First-principles data

## otherwise clean Ge(001)-2×1, strained by −1.5% in its plane, reaction BH2* → BH* + H* (decomposition of an adsorbed fragment; the group's H moves to a surface Ge atom that is three or more bonds from its site, and its B atom bonds to a surface Ge atom that is two bonds from its site) at the two atoms of one dimer (Ge-BH2 and Ge-H), 2.48 nm² cell
r²SCAN+rVV10 results
remark: a state with two lone dangling bonds may have a lower, spin-polarized form; the surface rearranged as it relaxed
length of the new H-Ge bond in the product: 1.54 Å
length of the new B-Ge bond in the product: 2.05 Å